Q: What does r²SCAN-D4/SMD//B3LYP-D4 give for the wet-etch step in which aqueous F⁻ breaks the Si-N bond of the SiCN cluster model Si(OH)₃-N(CH₃)SiH₃ (3 further explicit waters, etchant at 1 mol/L, associative path) (remark: this method missed its lab check; ωB97M-V's Si-N barriers are far below those from measured etch rates)?
A: The Gibbs free energy of activation ΔG‡ at 25 °C for the greatest climb from the reactants or any previously reached minimum is 48.4 kJ mol⁻¹ and the log10 of the Eyring rate constant per bond (s⁻¹) at 25 °C and 1 M etchant is 4.3.

Task: estimate the r²SCAN result for interstitial H in non-crystalline In-Ti oxide of metal ratio In:Ti = 5:1 (mean over O sites bonded to 2 In + 2 Ti) (remark: a learned potential made the glass; not checked against measurements).
Answer: relative energy with respect to the average oxygen site, charge +1 0.11 eV

Task: estimate the rev-vdW-DF2//r²SCAN+rVV10 result for the reaction O-H* + TiCl4 → O-TiCl3* + HCl (first ligand exchange) on OH-saturated 4H-SiC(0001) surface, one OH per top Si (0.98 nm² cell) (remark: r2SCAN+rVV10 missed its lab check on barriers; a higher saddle may lie on the way; on the hexagonally stacked one of this polytype's two terraces).
Answer: Ea (from the adsorbed state) 0.88 eV, E(TS) − E(separated reactants) 0.51 eV, reverse barrier from the adsorbed products 0.95 eV and overall barrier height including desorption, max(Ej − Ei) over all states i and later states j 0.88 eV

Task: estimate the rev-vdW-DF2 result for the reaction Ir(C2H4)(Cp)* → Ir(Cp)* + C2H4* on Ir(100) (remark: close to its periodic image, so may depend on the cell's size).
Answer: Ir-C bond length in the transition state (breaking bond) 2.80 Å, magnitude of the TS imaginary frequency with the slab atoms held fixed 194 cm-1, Q_ads^TS (Bader, net) -0.46 e and ΔZPE‡ (forward) -0.12 eV

Q: What does HSE06 on r²SCAN+rVV10 geometries give for tetragonal P42/nmc HfO₂ (clamped to the polar phase's (101) plane at +3% biaxial strain, in its own lowest orientation) (remark: not checked against measurements; the tetragonal cell is distorted, and is tetragonal only on average)?
A: The HOMO energy relative to the polar Pca2_1 film, anion-aligned is -0.24 eV and the lowest unoccupied level relative to that of the polar Pca21 film, aligned at the anions is 0.24 eV.

Task: estimate the PBEsol result for a kink in the B step (close-packed, with a triangular microfacet) on the (111) surface of Pt (Fm-3m) (unreconstructed, from the vicinal (17 19 9) surface with kinks 12.5 Å apart and terraces 8.0 Å wide, for the Pt atom with 10 neighbours within 3.32 Å).
Answer: displacement u⊥ from the bulk lattice site (normal to the vicinal plane, positive outwards) 0.17 Å

Q: What does r²SCAN+rVV10 on r²SCAN geometries give for one impact of a neutral 15 eV Ar atom on bare Ge(100), with buckled dimers (p(2×2)) (incident along the normal, on a line that passes 1.00 Å from Ge 1.6 Å below the top and 1.57 Å from Ge 3.0 Å below the top, slab at 0 K, at the moment of the greatest force on the projectile) (remark: not checked against measurements; one trajectory, not a mean)?
A: The E_pot − E_pot(slab at rest, projectile at ∞) is 7.13 eV.

Task: estimate the HSE06 result for Zn on Ga's site in β-Ga2O3 (C2/m) (on the Ga site with 4 O neighbours at a mean 1.84 Å, net spin 1 μB at charge 0 and 0 μB at charge -1, in a metastable form at charge -1) (remark: the host also self-traps holes; such energies were too low in their lab check).
Answer: vertical photoluminescence energy for hole capture at charge -1 0.13 eV and vertical optical transition energy for hole ionization at q = 0 2.30 eV

Task: estimate the PBEsol result for an isolated Zr adatom on Cu(110) (remark: the same calculation in r2SCAN+rVV10 missed its lab check on metal adatoms; the adatom is metastable, as it's lower once it enters or rearranges the surface).
Answer: Eb of the adatom relative to the free atom (negative = bound) -5.718 eV

Task: estimate the r²SCAN result for a single O atom inserted into amorphous Ta₃₉Al₁₄N₄₇ (in one cell, at the most stable site, with nearby atoms Al 1.82, Ta 2.08, Ta 2.15, Ta 2.17 Å away) (remark: a most stable site has a host atom moved to another place, and a lower one may have been missed; a learned potential made the glass).
Answer: O Bader charge -1.39 e, approximate volume change per added O atom 4.0 Å3 and largest shift in a host atom's position (one nitrogen atom) 2.61 Å

Q: What does PBEsol on r²SCAN+rVV10 geometries give for the short-circuited TiN(111)/Pca2_1-Hf₀.₅Zr₀.₅O₂(001)/TiN(111) heterostructure with each electrode terminated by its Ti plane (8 cation planes thick, ordered alloy, rock-salt TiN strained to fit the film, abrupt single-domain model, polarization counted from cubic fluorite, with 1/2 O removed for each outermost cation at its top interface, at the bottom electrode) (remark: the same calculation in r2SCAN+rVV10 missed its lab check; includes any change in the interface's bonding)?
A: The change in electron barrier height on polarisation reversal (pointing away from the electrode minus towards it) is 0.50 eV.

Q: What does HSE06 give for the Ag-Li pair (Ag_Zn–Li_Zn) in zinc oxide (ZnO) (charge -1, spin 1/2, about Cs symmetry, nucleus: Ag with 4 O at 2.02 to 2.31 Å, part of the defect and with the most spin)?
A: The N↑ − N↓ in the atom's Voronoi cell is 0.435 electrons, the site-projected net spin of s character (PAW sphere) is 0.006 electrons, the p-projected spin magnetization within the atom's PAW sphere is 0.002 electrons and the d-orbital spin population in the atom's PAW sphere is 0.402 electrons.